## single S atom on freestanding graphene with a pore formed by removing one C₆ ring and replacing the 6 edge atoms with O, saddle-point configuration for penetration
r²SCAN+rVV10 results
highest harmonic vibrational frequency of the guest (sheet fixed): 157 cm^-1
2nd highest harmonic vibrational frequency of the guest (sheet fixed): 156 cm^-1

## Mo (No. 229), Hf on Mo's site at the 1/2⟨111⟩ screw dislocation, Burgers vector b = 1/2⟨111⟩, ξ = ⟨111⟩, linear defect density of 1 per 8.1 Å
r²SCAN on PBEsol geometries results
remark: this method missed its lab check in other metals
dislocation binding energy Eb (Eb > 0 means attraction): 0.10 eV

## amorphous InGaZnO4 (cooled at 270 K/ps), O atom (bonded to 1 In, 2 Ga and 1 Zn; 2.89 Å from the defect) at an O vacancy (charge +2; the missing O was bonded to 1 In, 1 Ga and 1 Zn; nearest metals In at 1.9 Å, Zn at 2.0 Å, Ga at 2.5 Å, Ga at 3.1 Å and Ga at 3.3 Å)
LAK on r²SCAN geometries results
remark: such values missed their lab check; a learned potential made the glass
¹⁷O quadrupole coupling C_Q (eQV_zz/h): 1.32 MHz

## gas-phase reaction Ga(vinyl)Cl2 → GaHCl2 + C2H2
r²SCAN-D4//PBE0-D3(BJ) results
remark: not checked against measurements
heat of reaction at 298 K (ΔH, negative if exothermic): 188.3 kJ/mol

## α-quartz O2Si (No. 154), Pd_{Si} center, μ_tot(q = 0) = 2 μB, μ_tot(q = -1) = 1 μB, q = -1 in a metastable atomic configuration
DD-r²SCAN results
remark: the spin is unsure; a lower state was found; such values missed their lab check
Eem^vert (e⁻ capture, initial q = 0): 5.08 eV
E_abs for electron photoemission to the conduction band from q = -1 (vertical): 7.53 eV
vertical emission energy for radiative hole capture at charge state -1: 3.05 eV
vertical hole photoionization energy of the defect in charge state 0: 5.50 eV

## amorphous Ga2O3, O atom (neighbours Ga at 1.84 Å (which has 4 O), Ga at 1.96 Å (5 O), Ga at 2.04 Å (4 O); 2.48 Å from the defect) at an O vacancy (charge 0; the missing O was bonded to 3 Ga; nearest metals Ga at 1.4 Å, Ga at 1.6 Å, Ga at 2.1 Å, Ga at 3.0 Å and Ga at 3.4 Å)
r²SCAN ΔSCF results
remark: not checked against measurements; a learned potential made the glass
O 1s core-level binding energy shift relative to the O average in the defect-free film: -0.10 eV

## Si dangling bond back-bonded to two Si and one O near the interface of the HfO2/SiO2/Si(001) stack, 0.6 Å into the Si from interface 1, the upper (001) face of Si against SiO2, total charge 0, reaction: Si-H → bare Si + H in a nearby bond
HISS + transition-state theory with a kT/h prefactor results
remark: one path at one site in one model; the products have a lower arrangement; the same calculation in HSE06 missed its lab check
log10(k_rev/s⁻¹) with zero-point energy correction at 125 °C: 4.3
log10(k_rev/s⁻¹) with zero-point energy correction at 400 °C: 8.1

## amorphous MgSiO3 with one added K atom, EF = (E_VBM + E_CBM)/2
r2SCAN results
remark: not checked against measurements; a learned potential made the glass
thermodynamically stable charge state: 1 e